Computed values

| Crystal | Symmetry | System | lab value | Functional | Result |
|---|---|---|---|---|---|
| MoS$_2$ | P$\bar{6}$m2, No. 187 | - | MoS2 (P63/mmc): electron mass 0.85 m_e (approximate, electron-doped surface layer, density of order 1e13 cm-2, ARPES) | r²SCAN+rVV10 | conduction-band effective mass parallel to the ab plane 0.62 m0; electron mass parallel to the c-axis 1.2 m0 |
| KRh$_2$SbAs | I4mm, No. 107 | - | - | r2SCAN | ρλ along the worst axis 157 ×10⁻¹⁶ Ω m² |
| KEuFeO$_3$ | Cmcm, No. 63 | - | - | HSE06 | computed single-spin-channel band gap 4.16 eV |
| BaMgBr4 | I41/a | - | - | r²SCAN+rVV10 | absolute value of the nuclear quadrupole coupling constant of magnesium 2.92 MHz; highest zero-field quadrupole resonance frequency of the Mg nuclei 0.875 MHz; V$_{zz}$(Br) 13.7 ×10²¹ V/m²; bromine electric field gradient (EFG) asymmetry parameter 0.62; absolute value of the nuclear quadrupole coupling constant of bromine 102 MHz; highest zero-field quadrupole resonance frequency of the Br nuclei 54.2 MHz |
| Hf$_2$Ti$_4$In$_2$N | I4/mmm, No. 139 | - | - | r2SCAN | closest Ti–N contact distance 2.12 angstrom; closest Hf–N contact distance 2.24 angstrom; closest Ti–In contact distance 2.99 angstrom |
| Ba$_4$Mn$_2$O$_7$ | Cmce, No. 64 | - | - | r²SCAN+U | net magnetic moment μ 0.00 μB/atom |
| Ca$_8$Mg$_2$Sn | Immm, No. 71 | - | - | r2SCAN | interband part of Im ε(ω) at a photon energy of 3 eV 4.4; interband part of Im ε(ω) at a photon energy of 5 eV 3.0 |
| Sc$_2$Ru$_5$SiB$_2$ | P4/mbm, No. 127 | - | - | r2SCAN | unscreened intraband plasma energy 3.80 eV; unscreened plasma energy (minimum over polarisation directions) 2.75 eV; lowest plasmon energy 22.26 eV; solar absorptance α$_s$ (opaque) 46 %; daylight transmission at 10 nm thickness 35 %; width of the hyperbolic region 0.00 eV |
| CrZrF$_6$ | I4/mmm, No. 139 | - | - | r²SCAN+U shifted to the HSE06 gap | refractive index in the long-wavelength limit 1.44; high-frequency dielectric constant 2.06; refractive index at a wavelength of 589 nm 1.45; Δn (long-wavelength limit) 0.012; double refraction for 589 nm light 0.012; reciprocal dispersive power 51 |
| Cu$_2$ZnMnTe$_4$ | I$\bar{4}$2m, No. 121 | - | - | r²SCAN+rVV10 | local magnetic moment on Cu -0.19 μB; local magnetic moment on Mn 4.05 μB; local magnetic moment on Te -0.11 μB |
| tetragonal W$_5$Si$_3$ | - | - | - | r2SCAN | N(E$_F$) including spin-orbit coupling 0.49 per eV per atom; cohesive energy per atom with spin-orbit coupling (SOC) 6.63 eV/atom |
| NdCu2Si2 | I4/mmm | - | - | r2SCAN | ρλ along the worst axis 16.3 ×10⁻¹⁶ Ω m² |
| CaMgPtGa | C2/m | - | - | r2SCAN | N(E$_F$) including spin-orbit coupling 0.46 per eV per atom |
| LiSr$_2$Pb$_2$ | C2/m, No. 12 | - | - | r2SCAN | E$_f$ -0.64 eV/atom |
| C9H14Br2O2 | P-1 | - | - | r²SCAN+rVV10 | E$_f$ -0.25 eV/atom |
| LaTaVGe$_2$ | I$\bar{4}$m2, No. 119 | - | - | r2SCAN | La 5d projected DOS at the Fermi level (states/eV per La atom) 0.43; La 4f projected DOS at the Fermi level (states/eV per La atom) 0.055; Ta 5d projected DOS at the Fermi level (states/eV per Ta atom) 0.78; V 3d projected DOS at the Fermi level (states/eV per V atom) 0.79; Ge 4s projected DOS at the Fermi level (states/eV per Ge atom) 0.004; Ge 4p projected DOS at the Fermi level (states/eV per Ge atom) 0.091 |
| TaW$_4$Si$_{10}$ | I4/mmm, No. 139 | - | - | r2SCAN | optical absorption per unit volume of a small spherical particle in water between 400 and 700 nm 4.4 μm²/μm³; optical absorption per unit volume of a small spherical particle in water between 700 and 1350 nm 3.1 μm²/μm³ |
| Ba10NiTi8NbO30 | I4/mmm | - | - | r²SCAN+U | number of electrons in occupied 4d states per Nb atom 2.7; barycentre of the filled part of the Nb 4d band referenced to the Fermi energy -3.49 eV; number of electrons in occupied 2p states per O atom 5.1; barycentre of the filled part of the O 2p band referenced to the Fermi energy -2.00 eV |
| C$_{18}$H$_{34}$CoN$_4$O$_{14}$ | P$\bar{1}$, No. 2 | - | - | r²SCAN+rVV10 shifted to the HSE06 gap | direct absorption edge (α = 1 μm⁻¹) 5.52 eV; computed E$_{onset}$ − E$_g$ 1.43 eV; direct absorption edge (α = 10 μm⁻¹) 5.58 eV; direct-transition absorption coefficient α(589 nm) 0.00 per μm; ideal solar cell efficiency for a 0.5 μm thick absorber with direct absorption only 0.0 % |
| Cu$_{15}$Zn$_4$In | P4/mmm, No. 123 | - | - | r2SCAN | number of electrons in occupied 5p states per In atom 2.8; barycentre of the filled part of the In 5p band referenced to the Fermi energy -4.06 eV |
| Ti$_2$TaAl$_3$ | Cmmm, No. 65 | - | - | r2SCAN | interband part of Im ε(ω) at a photon energy of 3 eV 15; interband part of Im ε(ω) at a photon energy of 5 eV 8.6 |
| FeBr$_2$ | C2/m, No. 12 | - | FeBr2 (P-3m1): bulk modulus 21.7 GPa | r²SCAN+U+rVV10 | hydrostatic pressure coefficient of the energy gap -55.3 meV/GPa; computed ∂E$_g$/∂(ln V) 1.17 eV; computed V(∂E$_g$^dir/∂V) 1.03 eV; d ln μ/d ln V of the magnetic moment μ 0.02; modulus of hydrostatic compression 21.1 GPa |
| Sr3SeS2 | P-3m1 | - | - | r²SCAN+rVV10 | electron DOS effective mass 1.0 m0; effective DOS N$_c$ (T = 300 K) 2.5e+19 per cm³; energy separation between the two lowest conduction bands 1.65 eV; valence-band hole effective mass 0.97 m0; density of states effective mass of holes 1.5 m0; valence-band effective DOS at room temperature 4.8e+19 per cm³ |
| K$_8$Cr$_4$UO$_{18}$(NO$_3$)$_2$ | P$\bar{1}$, No. 2 | - | - | r2SCAN | average Bader charge of K 0.89 e; average Bader charge of Cr 2.18 e; average Bader charge of U 3.04 e; average Bader charge of N 0.89 e; average Bader charge of O -0.86 e |
| BaPr$_2$PdO$_5$ | P4/mbm, No. 127 | - | - | r²SCAN shifted to the HSE06 gap | refractive index in the long-wavelength limit 2.16; high-frequency dielectric constant 4.65; refractive index at a wavelength of 589 nm 2.21; Δn (long-wavelength limit) 0.050; double refraction for 589 nm light 0.061; reciprocal dispersive power 28 |
| ZrNi$_2$Zn$_{20}$ | Fd$\bar{3}$m, No. 227 | - | - | r2SCAN | computed energy gap 0.00 eV |
| Fr$_2$NaTlF$_6$ | Fm$\bar{3}$m, No. 225 | - | - | r2SCAN | electron DOS effective mass 0.69 m0; effective DOS N$_c$ (T = 300 K) 1.4e+19 per cm³; energy separation between the two lowest conduction bands 4.57 eV; valence-band hole effective mass 15 m0; density of states effective mass of holes 30 m0; valence-band effective DOS at room temperature 4.1e+21 per cm³ |
| La$_6$RhIrPt$_2$ | R3, No. 146 | 193Ir nuclear gamma resonance (NGR) spectrum | - | r2SCAN | Ir isomer shift relative to Ir metal 3.63 mm/s |
| Ba2Pd6AlP | R-3m | - | - | r2SCAN | Drude plasma energy ħΩ_p 0.57 eV; root mean square (RMS) electron velocity on the Fermi surface 1.87 ×10⁵ m/s; product of electrical resistivity ρ and carrier mean free path λ 355 ×10⁻¹⁶ Ω m²; lowest Drude plasma frequency 0.42 eV; ħω_p (max) 0.63 eV; ρ$_{0λ}$ along the best axis 297 ×10⁻¹⁶ Ω m² |
| K$_2$Hg$_3$V$_2$O$_8$(OH)$_2$ | C2/m, No. 12 | - | - | r2SCAN | E$_f$ -1.60 eV/atom |
| MgFeCl$_5$ | C2/c, No. 15 | - | - | r²SCAN+U+rVV10 | E$_f$ -1.43 eV/atom |
| NH$_4$GaBP$_2$O$_8$(OH) | P2$_1$/c, No. 14 | - | - | r²SCAN with spin–orbit coupling | hole-band spin splitting 0.00 meV; k-linear spin-splitting coefficient of the valence band 0.00 eV Å; magnitude of the conduction-band spin splitting 0.00 meV; conduction band spin splitting parameter α$_c$ 0.00 eV Å |